DFT results

At the BEEF-vdW level, a (101) slab of TlCo2Se2 [No. 139] (t_film = 7.3 Å) shows a computed bandgap energy of 0.00 eV. According to GGA-PBEsol, Pd substituting for Cu (site 1 of 7) in Ni5Cu7 [P3m1] (14.3% Pd) (remark: doubtful) has a spin polarisation near the Fermi level of -42.71 % and a cell spin magnetic moment of 2.591 μB. According to vdW-DF-cx, Co5Rh3Ru4 [No. 156] (remark: doubtful) has a density of states within about 0.4 eV of the Fermi energy of 1.249 states/eV per atom, a spin polarisation near the Fermi level of -2.10 % and a maximum spin magnetic moment on a single atom of 1.666 μB. At the HSE level, the point defect O_i^0 in TiCr2O4 [No. 70] (supercell size: 28 atoms) shows a computed maximum bandgap in the neighbourhood of the Fermi energy of 1.076 eV, a computed electronic gap between occupied and empty levels of 1.076 eV, a cell spin magnetic moment of 0.000 μB and a maximum spin magnetic moment on a single atom of 3.165 μB. According to GGA-PBEsol, Y5InAl4 [P4/mmm] (remark: without LO-TO splitting) has an ω_max(Γ) of 238 cm^-1. At the HSE level, the point defect Pt_Fe in FeNb2B2 [No. 127] (site fraction 1/6) (remark: doubtful) shows a ΔE_sub of -0.18 eV. At the LDA level, As substituting for Se in MgIn2Se4 [P-42m] (1 in 16) shows a cell spin magnetic moment of 1 μB and a maximum spin magnetic moment on a single atom of 0.275 μB. At the HSE level, Sn2Pt7PdZr8Ge2Si4 [No. 8] shows a D_calc of 9.528 g/cm³, a mean nearest-neighbour (NN) spacing of 2.626 Å, a unit cell dimension a of 15.11 Å, a cell parameter along the b axis of 8.726 Å, a unit-cell parameter c of 8.726 Å and a conventional-cell β of 125.2 °. According to ωB97X, ZnMgGe4O10 [No. 5] has a computed bandgap energy of 9.29 eV. According to PBEsol+DMFT, WMo3Se6Te2 [Pmm2] has a maximum long-time d-shell magnetic moment in the paramagnetic phase of 0.043 μB and a max. instantaneous d moment of 1.770 μB. According to r²SCAN0, Pb5SSe2Te2 [No. 71] has a computed maximum bandgap in the neighbourhood of the Fermi energy of 1.277 eV and a computed electronic gap between occupied and empty levels of 1.277 eV. According to HSE, the (11-20) surface of WN2 [P6422] (12.6 Å film) has a workfunction of 5.42 eV.